{"formula": "BSe", "sg": "C2/m", "xc": "r2SCAN+rVV10", "E_f [eV per atom]": -0.24}
{"formula": "TlCuMg23Cd7S32", "sg": "Cm", "xc": "r2SCANh", "calculated energy gap [eV]": 1.69}
{"formula": "Sr5Ta6O20", "sg": "No. 4", "xc": "r2SCAN+rVV10", "volumetric mass density [g/cc]": 7.19, "formation energy with respect to competing phases [meV per atom]": 20, "cohesive energy (E_coh) [eV per atom]": 7.11}
{"formula": "LiZnAsO4", "sg": "No. 82", "xc": "HSE06 hybrid DFT", "calculated lowest direct bandgap [eV]": 5.48, "calculated fundamental gap including spin–orbit effects [eV]": 5.19}